Simulation summary

| compound | case | theory | remark | result |
|---|---|---|---|---|
| bare Mo(110) surface | O atom (bonded to C, and to 2 Mo of the surface; one of 2 alike) of intact adsorbed CO2, areal coverage of 0.89 per square nanometer | RPBE ΔSCF on r2SCAN+rVV10 geometries | not checked against measurements; at best metastable, as a reacted form is lower | core-level O 1s binding-energy shift (relative to O bonded to C in gaseous CO2, after adding the adsorbate-free surface's work function) -5.76 eV |
| a-InZnO (In:Zn = 1:1) | O atom (of a hydroxyl; neighbours In at 2.15 Å (which has 6 O), In at 2.16 Å (5 O), In at 2.64 Å (6 O); H at 0.970 Å; 0.97 Å from the defect) at interstitial H (charge +1; as a hydroxyl; nearest metals In at 2.5 Å, In at 2.6 Å, In at 2.9 Å, In at 3.2 Å and Zn at 3.2 Å) | r2SCAN with half a core hole | such values missed their lab check; a learned potential made the glass; includes a lasting rearrangement of the glass | shift of the onset of the O K-edge absorption (relative to the same atom without the defect) 2.36 eV; shift of the centroid of the O K-edge absorption (relative to the same atom without the defect) 1.42 eV |